Calculated properties

CHCHCHCC* → CHCHCH* + C2* on Si/CoSi<sub>2</sub>(111) (Si-terminated substrate, 16.1 added Si/nm²), 1.12 nm² surface supercell by harmonic transition-state theory on RPBE//rev-vdW-DF2 (remark: the surface itself rearranges; the products may have a lower form, or attract) => lg(k<sub>rev</sub>/s⁻¹) at 300 °C, site-normalised, unit coverages 8.0
dissociation of adsorbed AlHBr into adsorbed AlH and Br on Mo(110) by harmonic transition-state theory on RPBE//rev-vdW-DF2 (remark: no saddle, as the path falls straight to the products) => lg(k<sub>rev</sub>/s⁻¹) at 300 °C, site-normalised, unit coverages 9.4
decomposition of SiH<sub>3</sub>* into SiH<sub>2</sub>* and H* over Ni/Si-terminated NiSi(010) (lattice constants ordered b < a < c) by harmonic transition-state theory on optB88-vdW//rev-vdW-DF2 (remark: the same calculation in rev-vdW-DF2 missed its lab check on barriers) => lg(k<sub>rev</sub>/s⁻¹) at 300 °C, site-normalised, unit coverages 3.2
Ta(CH<sub>3</sub>)<sub>3</sub>Cl<sub>2</sub>* + AlH<sub>3</sub>* -> Ta(CH<sub>3</sub>)<sub>3</sub>Cl* + AlH<sub>3</sub>Cl* on Al-terminated Al<sub>3</sub>Ta (110) by harmonic transition-state theory on optB88-vdW//rev-vdW-DF2 (remark: the same calculation in rev-vdW-DF2 missed its lab check on barriers; a lower path, on which other bonds change too, may exist) => lg(k<sub>rev</sub>/s⁻¹) at 300 °C, site-normalised, unit coverages -7.1